We ran DD-PBE0 on one F atom replacing one O atom in a-InGaZnO4 (O site with Ga–O = 1.89 Å, Zn–O = 1.95 Å and In–O = 2.12 Å before defect formation) (remark: a learned potential made the glass; not checked against measurements; one site in one model) and found that its ΔE for filling V_O with ½F2 (q = 0 → +1, EF = E_CBM, negative if favorable) is -4.56 eV and its ΔE for filling V_O with ½F2 (q = +2 → +1, EF = E_CBM, negative if favorable) is -5.40 eV.

We ran r²SCAN on one F atom replacing one O atom in amorphous In-Ga-Zn oxide (In:Ga:Zn atomic ratio 1:3:2) (where the removed O had bonds to Ga (1.79 Å), Zn (1.94 and 2.10 Å) and In (2.41 Å)) (remark: a learned potential made the glass; not checked against measurements; one site in one model) and found that its ΔE for filling V_O with ½F2 (q = 0 → +1, EF = E_CBM, negative if favorable) is -3.85 eV and its ΔE for filling V_O with ½F2 (q = +2 → +1, EF = E_CBM, negative if favorable) is -4.88 eV.

We ran HSE06 (relaxed in HSE06) on one N atom replacing one O atom in amorphous In-Ga-Zn oxide (In:Ga:Zn atomic ratio 3:2:1) (on a host O site, original nearest neighbours Ga (1.86 Å), Ga (1.95 Å) and In (2.15 Å)) (remark: a learned potential made the glass; not checked against measurements, and a related check on crystals missed; one site in one model) and found that its ΔE for filling V_O with ½N2 (q = 0 → -1, EF = E_CBM, negative if favorable) is -0.26 eV and its ΔE for filling V_O with ½N2 (q = +2 → -1, EF = E_CBM, negative if favorable) is 0.27 eV.

We ran DD-PBE0 on N on O's site in amorphous In-Ga-Zn oxide (In:Ga:Zn = 1:4:1) (at an O site originally bonded to Ga at 1.82 Å, Ga at 2.03 Å, Ga at 2.18 Å, In at 2.34 Å) (remark: a learned potential made the glass; not checked against measurements, and a related check on crystals missed; one site in one model) and found that its ΔE for filling V_O with ½N2 (q = 0 → -1, EF = E_CBM, negative if favorable) is -1.20 eV and its ΔE for filling V_O with ½N2 (q = +2 → -1, EF = E_CBM, negative if favorable) is -2.75 eV.